DFT results

- LaTi2Ge4 in I4/mmm: HSE06 (remark: doubtful: it includes the strain energy of another functional's geometry) formation energy -0.5 eV/atom
- tetragonal Cu2 In1 Rh1 in No. 123: MACE-MPA-0 (machine-learned potential) formation energy -0.2 eV/atom
- orthorhombic As4 B2 Ga3 Sb1 in No. 44: HSE06 formation energy -0.1 eV/atom
- tetragonal Ba2 K1 O1 Sb1 in No. 123: MACE-MPA-0+D3(BJ) (machine-learned potential) formation energy -1.6 eV/atom